Calculated properties

formula; space group; case; method; remark; result
tetragonal LaSeO; I4/mmm; -; r2SCAN; -; electron band mass 0.55 m₀
tetragonal GaIr2Hf; I4/mmm; -1.6% biaxial strain in the (001) plane; r2SCAN; -; calculated band gap 0.00 eV
InAl3Sb4; P3m1; +2% biaxial strain in the (11-20) plane; HSE06; -; "lattice parameter a 4.468 Å; c lattice constant 14.85 Å; volumetric mass density 4.489 g/cm^3; mean NN distance 2.717 Å; shortest center-to-vertex distance in the In coordination polyhedron 2.786 Å; maximum first-shell bond length around indium 2.872 Å"
tetragonal Ga2ZnAgBa; I-4m2; -; PET-MAD-S 1.6 (machine-learned potential); -; V/N 22.5 A^3/atom
monoclinic PbLi2GeTeS2Se; Cm; -; HSE06; -; ΔHf -0.77 eV/atom
cubic PdCaF6; Fm-3m; +3% biaxial strain in the (111) plane; PBEsol; -; "softest optical mode frequency at q = 0 (negative if unstable) -41.66 1/cm; average ε∞ 2.354; n_avg (long-wavelength limit, mean over directions) 1.534; Δn (ne − no) -0.014"
tetragonal AlGaPSb; P-4m2; at 4.5 GPa; HSE06; -; calculated band gap 1.05 eV
tetragonal ordered Nb0.25Ta0.75; P4/mmm; -; PBEsol; -; calculated band gap 0.00 eV
rhombohedral Ge3Sb2Se2Te4; R3m; -; LDA+SOC; doubtful: it includes the strain energy of another functional's geometry; ΔHf -0.09 eV/atom
cubic PdRuHf2; Fm-3m; -; PET-OMAD-S (machine-learned potential); without LO-TO splitting; maximum zone-center phonon frequency (no LO-TO splitting) 147 1/cm
monoclinic ordered VI0.75Br1.25; Cm; -; r²SCAN+rVV10; "not the ground state; doubtful"; electron band mass 2.55 m₀
tetragonal Ni2TiZrGe4; P4mm; -; MACE-MPA-0 (machine-learned potential); -; ΔHf -0.51 eV/atom